Task: estimate the ωB97X-D3(BJ) result for gaseous HfCpBr2⁺ (singlet, cation of: dibromo(cyclopentadienyl)hafnium).
Answer: min. Hf-C distance (centre to ligand) 2.419 Å, maximum Hf–C distance (central atom to ligand) 2.447 Å, Hf–Br interatomic distance (central atom to ligand) 2.438 Å, bond angle ∠(Br–Hf–Br) 116 degrees, minimum Br–Hf–Cp angle 121 degrees and max ∠(Br–Hf–Cp) 122 degrees

Q: What does ωB97X-D3(BJ) give for gaseous HfCpF2⁺ (singlet, cation of: (cyclopentadienyl)difluorohafnium)?
A: The min. Hf-C distance (centre to ligand) is 2.426 Å, the maximum Hf–C distance (central atom to ligand) is 2.458 Å, the Hf–F interatomic distance (central atom to ligand) is 1.886 Å, the Cp-Hf-F angle (min.) is 121 degrees, the max ∠(Cp–Hf–F) is 122 degrees and the bond angle ∠(F–Hf–F) is 115 degrees.

Task: estimate the ωB97X-D3(BJ) result for gaseous HfCp(NH2)3⁻ (doublet, anion of: triamido(cyclopentadienyl)hafnium) (remark: the ion is at best metastable).
Answer: min. Hf-C distance (centre to ligand) 2.526 Å, maximum Hf–C distance (central atom to ligand) 2.618 Å, min. Hf-N distance (centre to ligand) 2.132 Å, maximum Hf–N distance (central atom to ligand) 2.139 Å, Cp-Hf-N angle (min.) 102 degrees and max ∠(Cp–Hf–N) 169 degrees

Q: What does ωB97X-D3(BJ) give for gaseous HfCpMe2⁺ (singlet, cation of: (cyclopentadienyl)dimethylhafnium)?
A: The min. Hf-C distance (centre to ligand) is 2.167 Å, the maximum Hf–C distance (central atom to ligand) is 2.471 Å, the bond angle ∠(C–Hf–C) is 102 degrees and the C–Hf–Ct angle (Ct = cyclopentadienyl centroid) is 113 degrees.

Q: What does ωB97X-D3(BJ) give for gaseous HfCp2(OH)2⁻ (doublet, anion of: bis(cyclopentadienyl)dihydroxohafnium) (remark: more diffuse functions might bind the anion more; the ion is at best metastable)?
A: The min. Hf-C distance (centre to ligand) is 2.481 Å, the maximum Hf–C distance (central atom to ligand) is 2.556 Å, the min. Hf-O distance (centre to ligand) is 2.078 Å, the maximum Hf–O distance (central atom to ligand) is 2.113 Å, the Cp(centroid)–Hf–Cp(centroid) angle is 132 degrees and the Cp-Hf-O angle (min.) is 108 degrees.

Q: What does ωB97X-D3(BJ) give for gaseous Hf(EtCp) (name: (ethylcyclopentadienyl)hafnium)?
A: The min. Hf-C distance (centre to ligand) is 2.413 Å and the maximum Hf–C distance (central atom to ligand) is 2.529 Å.

Task: estimate the PBE0-D3(BJ) result for gaseous Hf(MeCp)(OH)3.
Answer: shortest Hf-C distance, centre to ligand 2.506 Å, longest Hf-C bond length, centre to ligand 2.547 Å, shortest Hf-O distance, centre to ligand 1.934 Å, longest Hf-O bond length, centre to ligand 1.963 Å, IAO partial charge of the central Hf atom 1.56 e and net atomic charge of the central hafnium atom by Bader partitioning 2.58 e

Task: estimate the ωB97X-D3(BJ) result for gaseous HfCp(OH)⁺ (doublet, cation of: (cyclopentadienyl)(hydroxo)hafnium).
Answer: min. Hf-C distance (centre to ligand) 2.380 Å, maximum Hf–C distance (central atom to ligand) 2.489 Å, hafnium–oxygen distance 1.876 Å and Cnt–Hf–O angle (Cnt = cyclopentadienyl centroid) 128 degrees

Task: estimate the ωB97X-D3(BJ) result for gaseous Hf(MeCp) (name: (methylcyclopentadienyl)hafnium).
Answer: min. Hf-C distance (centre to ligand) 2.421 Å and maximum Hf–C distance (central atom to ligand) 2.534 Å

Task: estimate the PBE0-D3(BJ) result for gaseous HfCpH3.
Answer: shortest Hf-C distance, centre to ligand 2.464 Å, longest Hf-C bond length, centre to ligand 2.475 Å, R(Hf-H), central atom-ligand 1.850 Å, IAO partial charge of the central Hf atom 1.24 e and net atomic charge of the central hafnium atom by Bader partitioning 2.20 e

Q: What does ωB97X-D3(BJ) give for gaseous HfCpH3⁻ (doublet, anion of: (cyclopentadienyl)trihydridohafnium)?
A: The min. Hf-C distance (centre to ligand) is 2.368 Å, the maximum Hf–C distance (central atom to ligand) is 2.570 Å, the min. Hf-H distance (centre to ligand) is 1.922 Å, the maximum Hf–H distance (central atom to ligand) is 1.963 Å, the Cp-Hf-H angle (min.) is 107 degrees and the max ∠(Cp–Hf–H) is 131 degrees.

Task: estimate the PBE0-D3(BJ) result for gaseous HfCp(OMe)3.
Answer: shortest Hf-C distance, centre to ligand 2.511 Å, longest Hf-C bond length, centre to ligand 2.522 Å, R(Hf-O), central atom-ligand 1.926 Å, IAO partial charge of the central Hf atom 1.50 e and net atomic charge of the central hafnium atom by Bader partitioning 2.56 e

Q: What does ωB97X-D3(BJ) give for gaseous Hf(MeCp)(NMe2)3⁺ (doublet, cation of: tris(dimethylamido)(methylcyclopentadienyl)hafnium)?
A: The min. Hf-C distance (centre to ligand) is 2.468 Å, the maximum Hf–C distance (central atom to ligand) is 2.515 Å, the min. Hf-N distance (centre to ligand) is 2.006 Å, the maximum Hf–N distance (central atom to ligand) is 2.249 Å, the smallest MeCp-Hf-N angle is 107 degrees and the largest MeCp-Hf-N angle is 121 degrees.

Task: estimate the ωB97X-D3(BJ) result for gaseous Hf(MeCp)Me(OMe)⁺ (singlet, cation of: methoxo(methyl)(methylcyclopentadienyl)hafnium).
Answer: min. Hf-C distance (centre to ligand) 2.191 Å, maximum Hf–C distance (central atom to ligand) 2.501 Å, hafnium–oxygen distance 1.874 Å, C-Hf-MeCp angle 112 degrees, θ(C–Hf–O) 105 degrees and MeCp-Hf-O angle 126 degrees

Q: What does ωB97X-D3(BJ) give for gaseous HfCp2H2⁻ (doublet, anion of: bis(cyclopentadienyl)dihydridohafnium)?
A: The min. Hf-C distance (centre to ligand) is 2.441 Å, the maximum Hf–C distance (central atom to ligand) is 2.538 Å, the Hf–H interatomic distance (central atom to ligand) is 1.913 Å, the Cp(centroid)–Hf–Cp(centroid) angle is 139 degrees, the Cp-Hf-H angle (min.) is 104 degrees and the max ∠(Cp–Hf–H) is 105 degrees.